[PBEsol] Si(100)-(2×1), with one H on each dimer atom, band of the antisymmetric deformation of CH3 bonded to O (3 modes per cell) at the reacting site after the step Si-H* + Si(nPr)(OMe)3 → Si-Si(nPr)(OMe)2* + MeOH, 1.2 nm² cell (remark: not checked against measurements; the product may have lower forms): infrared intensity (per cell, field normal to the surface) = 4.9 km/mol